formula  symmetry  case  theory  vibrational energy ħω of O in the fixed host (lower of two modes across the path) [meV]  vibrational energy ħω of O in the fixed host (higher of two modes across the path) [meV]
ZrSi2  Cmcm, #63  O diffusing interstitially, at the highest-energy saddle point for 3D diffusion, O coordinated by 1 Si and 2 Zr  r2SCAN meta-GGA  67  80